Simulation summary

rev-vdW-DF2 predicts that *Ir(CH$_{2}$CHCH$_{2}$)(CO)$_{3}$ + *O → *Ir(CO)$_{3}$ + *CH$_{2}$CH(CH$_{2}$)O on Ir(211) (remark: this method missed its lab check; the barrier may be far too high, as the path may not begin at the reactant's lowest pose; only an estimate, as no saddle converged; further bonds break past the saddle) has an activation energy relative to the separately adsorbed reactants of 1.46 eV. rev-vdW-DF2//r2SCAN+rVV10 gives the reaction [C4H12NSi]* + Ru(chd)(CO)3 → [C4H12NSi]Ru(chd)(CO)2* + CO (Ru(chd)(CO)3 = tricarbonyl(1,3-cyclohexadiene)ruthenium) at a full inhibitor layer of bis(dimethylamino)dimethylsilane (bound by SiMe2(NMe2)2 + H* → SiC4H12N* + C2H7N; 2.1 per nm²), less one molecule per cell, on amorphous SiO$_{2}$ with 4.1 OH per 100 Å² of surface (slab cell with a surface area of 1.45 nm²) (remark: not checked against measurements; one patch of a glass that a learned potential made; the reference layer relaxed to a lower form; the slab has a lower form) a final-state energy with products adsorbed, relative to reactants at infinite separation of 0.67 eV and an overall reaction energy, separated reactants to separated products of 0.81 eV.